r2SCAN run on U4Hf5P10 [P-1] finished: ΔE_f = -1.33 eV per atom
r2SCAN run on Zn15MnGe16SbAs24P7 [P1, triclinic] finished: shear modulus μ = 44 GPa, Young's modulus (Y) = 110 GPa
r2SCAN run on Pd6Ca2Si (10-14) [R-3m, rhombohedral] finished: E_surf = 1.43 J m-2
r2SCAN run on Ru2Zr [Fd-3m, cubic] finished: density ρ = 9.91 g/cm^3, cohesive energy of the solid = 6.46 eV per atom, DOS at the Fermi level = 1.175 per eV per atom